DFT results

Crystal & Case & Method & Remark & Result \\
\hline
the gas-phase dissociative ionization e⁻ + NMe2 → MeN=CH2⁺ + H + 2 e⁻ & parent molecule: dimethylaminyl radical & PBE0-D3(BJ)//ωB97X-D3(BJ) & not checked against measurements & thermochemical threshold energy at 0 K 10.39 eV \\
(2×1) Si(001) with H termination everywhere else & gain peak (mostly the symmetric Ge-H stretch of GeH3 bonded to Ge) in the infrared difference spectrum (after less before, reacting groups only, field normal to the surface, 20 cm-1 line width) of the step GeH4(g) → GeH3* + H* (at the two atoms of one dimer (bare Si and bare Ge)), 2.4 nm² cell & r2SCAN+rVV10 & not checked against measurements; this method's intensities are noisy on Si and Ge, and weak ones by twofold or more; the product may have lower forms & infrared intensity gained (per cell, as that of one line of the same height) 30 km/mol \\
amorphous InGaZnO$_4$ network & reaction Zn-O + HF → Zn-F + H-O of one molecule with one Zn-O bond, at one 2 Å bond picked for a low transition state, with the attacked Zn bonded to 4 O, and the leaving O to 1 Ga, 2 Zn and 1 In at angles of 111°, 120° and 122° to the bond & r2SCAN+rVV10 & a learned potential made the glass; other bonds change too; the molecule falls apart with no barrier & zero-point correction to the reaction energy (from the free gas and the empty glass) 0.09 eV \\
gas-phase reaction Zn(vinyl)2 → Zn(vinyl) + vinyl & - & a collision-limit estimate on ωB97M-V//PBE0-D3(BJ) & not checked against measurements & log10 of an upper bound on the high-pressure rate constant in s⁻¹ (200 °C) -18.9; log10 of an upper bound on the high-pressure rate constant in s⁻¹ (300 °C) -12.3; log10 of an upper bound on the high-pressure rate constant in s⁻¹ (400 °C) -7.7 \\
CCH$_2$CH$_2$CHCCH$_2$CHC/Ir(211) & - & RPBE//rev-vdW-DF2 & the same calculation in rev-vdW-DF2 missed its lab check & formation energy (against CH4(g) and H2(g)) 8.80 eV \\
surface reaction HCOO_ads → CO$_2$_ads + H_ads on single-crystal Cu(111) & - & rev-vdW-DF2 & not checked against measurements & reaction energy (each species adsorbed separately) 0.26 eV \\
polar orthorhombic (Pca21) Hf$_{0.5}$Zr$_{0.5}$O$_2$ with Ge on 6.25% of the cation sites & (001) film at +2% biaxial strain, one quasi-random Hf15Zr15Ge2O64 cell & LDA & not checked against measurements & calculated band gap (counting any defect levels) 3.84 eV \\
an adlayer of atomic Al on Mo(321) & 1.11 nm² cell & rev-vdW-DF2 & - & work function (0.9 per nm²) 4.47 eV; mean Bader charge per adsorbate (0.9 per nm²) 0.44 e; work function (5.4 per nm²) 4.58 eV; mean Bader charge per adsorbate (5.4 per nm²) 0.29 e; work function (10.8 per nm²) 4.54 eV; mean Bader charge per adsorbate (10.8 per nm²) 0.29 e \\